DFT results

- protonolysis reaction W(CH3)6(g) + HI(g) → W(CH3)5I(g) + CH4(g): ωB97X-D3(BJ) molar reaction entropy Δ_rS at T = 298 K and p = 1 bar -5.5 J/(mol K), zero-point vibrational energy contribution to the heat of reaction 12.8 kJ/mol